Calculated properties

## magnesium zinc oxide Mg$_3$ZnO$_4$ (#44), uniaxially strained by -2% along [100]
GGA-PBE results
longest center-to-vertex distance in the Mg coordination polyhedron: 2.163 Å
mean lateral strain ε$_{lat}$: 0.742 %

## MgPb intermetallic (#51), -1.5% isotropic strain within the (001) plane
GGA-PBEsol results
longest center-to-vertex distance in the Mg coordination polyhedron: 3.805 Å
(001) out-of-plane strain: 1.092 %